Simulation summary

With rev-vdW-DF2, we obtain for the band of the rock of CH3 bonded to Al (5 modes per cell) at the reacting site after the step O-SiMe3* + Al2Me6 → O-Al2Me5* + SiMe4 (earlier: SiMe3(NMe2) binds at O-H and loses NMe2 as HNMe2) on α-cristobalite SiO₂(101) slab bearing 4.9 single silanols (≡Si-OH) per square nanometer of surface (1.6 nm² cell) (remark: not checked against measurements; the product may have lower forms; less sure, as it couples to atoms that were held) an integrated IR absorption intensity per cell, polarised along the surface normal of 7.9 km/mol.